Simulation summary

| Formula | Symmetry | Case | Method | Remark | Result |
|---|---|---|---|---|---|
| orthorhombic SrLaNiO4 | Cmcm, orthorhombic | - | r2SCAN-L | doubtful: it includes the strain energy of another functional's geometry | formation energy -2.6 eV/atom |
| BaAg4Zn4 | I4/m | - | PET-MAD-S 1.6 (machine-learned potential) | - | volume 21 Å³/atom |
| Ag2Te3 | Immm | (010) surface, 8.7 Å film | r2SCAN+D3(BJ) | - | work function 3.8 eV |
| orthorhombic Mg2AgInS4 | Fmm2, orthorhombic | - | mTASK | - | onset of strong absorption (10 per μm) 4.115 eV; reflectance at 589 nm 11.57 %; refractive index at 589 nm 2.031; extinction coefficient at 589 nm 0.000; refractive index at 193 nm 2.264; extinction coefficient at 193 nm 1.123 |